DFT results

| compound | space group | system | theory | remark | result |
|---|---|---|---|---|---|
| hydroxylated α-Al2O3(0001) slab bearing 15.3 bridging OH per square nanometer of surface | - | band of the O-H stretch of hydrogen-bonded OH bonded to two Al (one mode per cell) at the reacting site before the step O-MoF5* + H2O → O-MoF4(OH)* + HF (earlier: MoF6 binds at O-H and loses F as HF), lateral cell size 1.4 nm² | GGA-PBEsol | such values missed their lab check in r2SCAN+rVV10 | wave number (harmonic) 3687 cm-1 |
| low-density a-InGaZnO4 model with ρ = 5.53 g·cm⁻³ | - | In atom (neighbours O at 2.07, 2.08, 2.16 and 2.17 Å; nearest metal Zn at 3.09 Å; 1.92 Å from the defect) at an O vacancy (charge +1; the missing O was bonded to 2 In and 1 Ga; nearest metals Ga at 1.9 Å, In at 1.9 Å, In at 2.5 Å, Zn at 3.2 Å and In at 3.5 Å) | LAK on r2SCAN geometries | not checked against measurements; a learned potential made the glass; the isotropic part lacks core polarization; this form is never the stable one in HSE06 | isotropic hyperfine interaction with the indium-115 nucleus 845 MHz; A_min(¹¹⁵In) (hyperfine principal value of smallest magnitude) 786 MHz; principal value of A(¹¹⁵In) with the second-largest magnitude 790 MHz; ¹¹⁵In HFCC (largest-magnitude principal component) 959 MHz |
| F/SiO2(101) (α-cristobalite, F coverage 4.9 nm⁻²) | - | recoil ejection of O from the surface, kick 25° from the outward normal at a random open azimuth to the O atom, which has 2 O-Si bonds to the surface and lies 1.42 Å below the highest atom, 1.63 nm² cell at 0 K, one trajectory after a recoil of 14.03 eV | r2SCAN molecular dynamics | - | peak restoring force on O 7.65 eV/Å; outward z-displacement of O at max. force 1.07 Å; polar ejection angle θ as the O clears the surface 25 degrees; lateral KE of the ejected O as it comes clear 0.29 eV; kinetic energy of the substrate when O clears the surface 0.96 eV; largest displacement of any substrate atom when the oxygen atom breaks free of the surface 1.06 Å |
| gaseous Mo(PF3) | - | name: (trifluorophosphine)molybdenum | binary-encounter-Bethe (BEB) theory on Hartree-Fock orbitals with an ωB97M-V threshold | not checked against measurements; Hartree-Fock's electronic state may differ from DFT's; a ground state's spin is unsure | total ionisation cross section σ_ion for 50 eV electrons 10.2 Å²; total ionisation cross section σ_ion for 70 eV electrons 11.0 Å²; total ionisation cross section σ_ion for 100 eV electrons 11.1 Å²; total ionisation cross section σ_ion for 200 eV electrons 9.38 Å²; total ionisation cross section σ_ion for 500 eV electrons 5.85 Å²; total ionisation cross section σ_ion for 1000 eV electrons 3.64 Å² |
| amorphous HfO2 surface with an OH density of 6.7 nm⁻² | - | reaction O-[C3H9Si]* + Hf(NMe2)4 → O-Hf(NMe2)3* + [C3H9Si]NMe2 (Hf(NMe2)4 = tetrakis(dimethylamido)hafnium) at a full inhibitor layer of (dimethylamino)trimethylsilane (bound by SiMe3(NMe2) + H* → SiC3H9* + C2H7N; 2.5 per nm²), 1.19 nm² surface unit cell, gas-phase pressure of 10 Pa | transition-state theory on optB88-vdW//r2SCAN+rVV10 | not checked against measurements; an unconfirmed saddle; one patch of a glass that a learned potential made; other bonds change too; with estimated vibrations | log10[k(250 °C)/s⁻¹] for the adsorbed precursor state reacting -8.4 |
| Rb3Cu8Se6 | C2/m | r2SCAN-relaxed structure, b < c < a | LAK + Boltzmann transport with a constant relaxation time | the same calculation in r2SCAN missed its lab check on Hall coefficients for a constant mean free path; so anisotropic that a polycrystal's value can lie far from the mean | directional mean of the ordinary Hall coefficient for ωcτ ≪ 1 at 295 K (RH < 0 for electrons) 1.40 ×10⁻¹⁰ m³/C |
| OH,H-co-terminated Si(100)-(2×1), one OH and one H per dimer, with same-side placement of every OH in the row | - | etch step (*Si)2(*SiH)Si(OH) + H2O(g) → (*Si)(*SiH)Si(OH)2 + *SiH (H2O breaking the Si-Si back bond), lateral cell area of 1.18 nm² | transition-state theory on ωB97M-V//r2SCAN+rVV10 with a CCSD(T) cluster correction | r2SCAN+rVV10 missed its lab check on barriers | base-10 logarithm of the forward rate per unoccupied site in s⁻¹, from the gas at 1 Torr, 25 °C -17.3; base-10 logarithm of the forward rate per unoccupied site in s⁻¹, from the gas at 1 Torr, 250 °C -9.1; base-10 logarithm of the forward rate per unoccupied site in s⁻¹, from the gas at 1 Torr, 600 °C -4.6; log10 k (k in s⁻¹) at 25 °C, starting from the adsorbed state -16.1; log10 k (k in s⁻¹) at 250 °C, starting from the adsorbed state -3.9; log10 k (k in s⁻¹) at 600 °C, starting from the adsorbed state 2.6 |
| Cl at the bcc Mo Σ9 (221)[1-10] symmetric tilt GB | - | one impurity atom per 0.89 nm² | GGA-PBEsol | only its sign in r2SCAN was checked against measurements | Rice-Wang embrittlement energy per solute atom, signed negative for embrittlers and positive for cohesion enhancers, solute not redistributed after cleavage -3.68 eV |
| wurtzite gallium mononitride | - | B-F pair (B_Ga–F_N), charge 0, C3v symmetry, local vibrational mode: the 5th highest of 5, in a phonon gap | r²SCAN | its lab check passed, but had no case like this | change in harmonic wavenumber when the defect's boron-11 atom is replaced by boron-10 2.1 cm-1 |
| amorphous In-Zn oxide (In:Zn = 1:3) | - | Zn atom (with a share of the trapped electrons; neighbours O at 1.98, 2.06 and 2.15 Å; nearest metal Zn at 2.44 Å; 1.75 Å from the defect) at an O vacancy holding one H (charge -1; as H on metal; the missing O was bonded to 4 Zn; nearest metals Zn at 1.3 Å, Zn at 1.7 Å, Zn at 1.7 Å, Zn at 2.8 Å and In at 3.3 Å) | r²SCAN | such values missed their lab check; a learned potential made the glass; it may ionize in a larger cell; metals trap two of the electrons, and in HSE06 such forms are almost never as stable as charge +1; includes a lasting rearrangement of the glass | ⁶⁷Zn quadrupole coupling constant (C_Q) -21.5 MHz; ηQ 0.40 |
| rutile (titanium(IV) oxide) | - | Al substitutional on Ti (Al_Ti), charge +1, spin 1, about Cs symmetry, nucleus: O with 3 Ti at 1.95 to 1.96 Å, 2.73 Å from the atom with the most spin, mean of 4 alike | PBEsol on HSE06 geometries | - | ¹⁷O isotropic hyperfine coupling constant -1.28 MHz; oxygen-17 anisotropic hyperfine constant b, defined by A∥ = a + 2b -2.94 MHz; quadrupolar coupling constant χ of oxygen-17 1.12 MHz; Voronoi spin population of the atom 0.036 electrons |
| reaction Ru(chd)* → Ru* + chd* on Ru(10-11) | - | chd: 1,3-cyclohexadiene | RPBE//rev-vdW-DF2 | this method puts whole depositions too far uphill | reaction energy for separately adsorbed reactants and products 0.17 eV |
| CuAl | C2/m | interstitial Al, in an open site, not as a dumbbell, lowest such form found, cell with β = 125° | r²SCAN | - | relaxation volume V_rel calculated with a supercell of 100 lattice sites 14.1 Å^3 |
| solid Zr(C6H7N2)2(NMe2)2 (C6H7N2 has SMILES CN=c1cccc[n-]1) | - | molecular crystal, space group Fdd2, 2 formula units per primitive cell, hypothetical packing copied from the Ti analogue | rev-vdW-DF2 | - | d_avg(Zr–N) 2.225 Å; smallest intermolecular C–H separation 2.69 Å; shortest intermolecular hydrogen–hydrogen contact distance 2.16 Å; smallest intermolecular N–H separation 2.83 Å |
| HBr adsorbed on Si-terminated C49-TiSi2(021) (axes a < c < b) | - | - | rev-vdW-DF2 | some starts fell apart, so it may be short-lived | d(Br–H) in the adsorbate 1.48 Å |
| amorphous Si3N4 with 4.3 NH2 and 4.3 NH per nm² | - | RuO4 adsorbed on a full inhibitor layer of butanoic acid (bound by nPrCOOH + NH2* → C4H7O2* + NH3; 4.3 per nm²), 1.16 nm² cell | rev-vdW-DF2//r2SCAN+rVV10 | not checked against measurements; one patch of a glass that a learned potential made; the slab has a lower form | molecular adsorption energy (negative if bound) -0.45 eV |
| bare Cu(111) slab | - | inhibitor layer of butylsilane (bound by SiH3(nBu) → SiC4H11* + ½ H2), lateral cell area: 1.48 nm² | RPBE//r2SCAN+rVV10 | r2SCAN+rVV10 missed its lab check on layers' densities and losses | reaction energy per newly adsorbed molecule as the surface density rises from 0 to 0.7 molecules/nm² 0.37 eV; reaction energy per newly adsorbed molecule as the surface density rises from 0.7 to 1.3 molecules/nm² 0.43 eV; reaction energy per newly adsorbed molecule as the surface density rises from 1.3 to 2 molecules/nm² 0.38 eV; reaction energy per newly adsorbed molecule as the surface density rises from 2 to 2.7 molecules/nm² 0.73 eV; reaction energy per newly adsorbed molecule as the surface density rises from 2.7 to 3.4 molecules/nm² -0.02 eV; reaction energy per newly adsorbed molecule as the surface density rises from 3.4 to 4 molecules/nm² 1.09 eV |
| the reaction SiH3N(CH3)2* → N(CH3)2* + SiH3* on Si-terminated IrSi(011) (axes b < a < c) | - | - | harmonic transition-state theory on RPBE//rev-vdW-DF2 | a pose with a barely broken bond is lower; it probably has a faster way to split; only an estimate, as no saddle converged | log10 k_fwd (s⁻¹) at 200 °C 11.2; log10 k_fwd (s⁻¹) at 300 °C 11.5; log10 k_fwd (s⁻¹) at 400 °C 11.7 |
| ZnEt2 adsorbed on bare cubic TaN(100), distorted | - | molecularly adsorbed at 0.65 per nm² | vdW-DF2 | the same calculation in r2SCAN+rVV10 missed its lab check; the thin slab distorts; the surface is metastable, as it has a lower form | energy of adsorption, negative when adsorption is favorable -0.60 eV |
| an N vacancy with added S near the interface of Si3N4 on Si(001) | - | 0.1 Å into the Si from interface 1 | HSE | one site in one model; this method missed its lab check | isotropic part of the 29Si hyperfine tensor at the atom with the largest spin, charge state 0 -512.7 MHz |
| cobalt monoaluminide (CoAl) | Pm-3m | free-standing 0.85 nm diameter [110] nanowire, 20 atoms per unit cell, composition Al10Co10, T = 300 K, transport along the wire axis | RPBE on rescaled PBEsol geometries | not checked against measurements | ballistic conductance 4.30 G₀; area-normalized ballistic conductance 0.572 ×10¹⁵ S/m²; ballistic conductance per unit area normalised by its bulk value 1.37; relative conductivity σ/σ_bulk (constant-τ approximation, same τ for both) 0.619; majority-spin fraction of the ballistic conductance 58 % |
| O-site vacancy defect within a 180° ferroelectric domain wall lying in the (21-30) plane of wurtzite ZnO | - | IDB*, kink density 1 per 2.5 cells, wall displacement via kink migration, charge +2, wall coverage one defect per 89 Å² | LDA on r2SCAN+rVV10 geometries | not checked against measurements; uncorrected for its images' field, which can attract the wall | defect-to-DW binding energy (positive means attraction) 0.257 eV; absolute value of the defect energy difference between the two domains 0.000 eV |
| polar orthorhombic (Pca21) ZrO2 with Gd on 6.25% of the cation sites and F on 3.12% of the anion sites | - | unstressed, disorder represented by a single Zr30Gd2O62F2 quasirandom cell | GGA-PBEsol | not checked against measurements | B_VRH 203 GPa; Hill-averaged shear modulus 97 GPa |
| splitting of the silicon model compound SiH(SiH3)F-SiH3 at the Si-Si bond by the OH⁻ anion in water | - | microsolvated by 3 extra waters, 1 mol/L etchant, associative route | r2SCAN-D4/SMD//B3LYP-D4 | this method missed its lab check; in ωB97M-V/SMD it lies below a neighboring minimum, so is no barrier from that side | free energy of TS1 with respect to the isolated reactants at 25 °C (Si–O formation with 2 H transfers) 26.3 kJ/mol; free energy of the third activated complex (H transfer) relative to the sum of the individual reactant free energies at 25 °C -11.9 kJ/mol |
| AlN (10-10) face with all top aluminum sites singly occupied by OH and all top nitrogen sites singly occupied by hydrogen | - | surface O atom (bonded to Al, and to Mo of the adsorbate; level with the adsorbate-free surface's top heavy atom) beside the adsorbed product of the step O-H* + MoO2Cl2 → O-MoO2Cl* + HCl, 1.08 nm⁻² coverage | r2SCAN ΔSCF on r2SCAN+rVV10 geometries | its lab check passed, but had no case like this; the surface is metastable, as it has a lower form; the product may have lower forms | binding energy Eb of the oxygen 1s level with respect to the vacuum level of the surface without adsorbates (calibrated to one measured line) 535.89 eV |
| amorphous Si2N2O network | - | one triplet O2 molecule, most stable site in a single supercell, center 2.58 Å from the nearest unperturbed host atom, shortest guest–host distance d(O–O) = 2.54 Å, static | r2SCAN+rVV10 | a learned potential made the glass; the search can miss sites where the gas takes an electron or reacts | net AIM charge on the molecule -0.04 e; on-molecule spin as a fraction of the free-molecule spin (S/S_free) 0.99; intramolecular bond length 1.227 Å; maximum atomic displacement of the glass 0.10 Å; glass strain energy 0.04 eV |
| Zn and Hf co-doped wurtzite AlN (8.33% and 8.33% of cation sites, respectively) | - | (0001) film, +1% biaxial strain, one Al40Zn4Hf4N48 SQS | r²SCAN | the same calculation in r2SCAN+rVV10 missed its lab check | high-frequency dielectric constant perpendicular to the c axis 4.61; optical dielectric constant along the c-axis 4.87 |
| an isolated pair of neutral Co and Re atoms | - | lowest electronic state found, relative to the separate atoms | scalar-relativistic MP2 | not checked against measurements | interaction energy ΔE_int at 0.3 Å 11010.1 eV; interaction energy ΔE_int at 0.35 Å 7267.7 eV |
| gas-phase ion-pair formation e⁻ + MgCl(NMe2) → Mg(NMe2)⁺ + Cl⁻ + e⁻ | - | - | B2GP-PLYP-D3(BJ)//ωB97X-D3(BJ) | not checked against measurements; a ground state's spin is unsure | minimum energy thermochemically required for the reaction at 0 K 8.11 eV |
| cubic diamond (carbon) | - | B in an interstitial position (B_i), defect charge +1, Cs symmetry, near-C2v geometry | r²SCAN | the structure may be metastable in r2SCAN | length of the shortest B–C bond at the defect center 1.319 Å; net spin magnetic moment 0 Bohr magnetons |
| monoclinic zirconium(IV) oxide | P2_1/c | Ru substitutional on Zr (Ru_Zr), overall spin moment 2 μB when the defect charge is +2, 3 μB when it is +1 | r²SCAN | the spin is unsure | ΔQ (+2/+1) 3.68 amu^½ Å; maximum displacement of any atom between the q = +2 and q = +1 geometries 0.42 Å |
| reaction SI2(g) + e⁻ → SI⁻(g) + I(g) | - | - | B2GP-PLYP-D3(BJ)//ωB97X-D3(BJ) | not checked against measurements | minimum energy thermochemically required for the reaction at 0 K -0.92 eV |